Simulation summary

crystal & symmetry & case & functional & remark & result \\
\hline
ZrTi$_{2}$N$_{3}$ & Immm, No. 71 & - & r2SCAN & doubtful: it includes the strain energy of another functional's geometry & E$_{f}$ -1.9 eV per atom \\
SiSe$_{2}$ & Ibam, No. 72 & neutral F$_{i}$ center, 36-atom supercell, Se-rich conditions & BLYP+D3(BJ) & doubtful: it includes the strain energy of another functional's geometry & formation energy -1.9 eV \\
Cs$_{2}$TiF$_{6}$ & P$\bar{3}$m1, No. 164 & - & WC & - & calculated band gap 5.0 eV \\
PbBr2 & P63mc & sheet, 1 layer & rev-vdW-DF2 & - & cleaving energy 0.2 J m⁻² \\